First-principles data

Task: estimate the r²SCAN+rVV10 result for O2 adsorbed at the bare (100) facet of TaC (molecularly adsorbed at 0.78 per nm²) (remark: at best metastable, as a reacted form is lower in r2SCAN+rVV10).
Answer: min. d(O–Ta), adsorbate O to surface Ta 2.00 Å and largest-magnitude change in O-O bond length on adsorption (signed) 0.229 Å

Q: What does HSE06 give for Si on Hf's site near the interface of monoclinic HfO2(001) on amorphous SiO2 (site bonded to 7 O atoms, 5.8 Å on the monoclinic HfO2 side of interface 1) (remark: one site in one model; includes a wider rearrangement of the stack; involves a charge at which the stack's own anions bond to each other; this method missed its lab check; includes rebonding)?
A: The ΔQ = (Σ m_i ΔR_i²)^½ between charge states +2 and 0 is 11.4 amu^½ Å.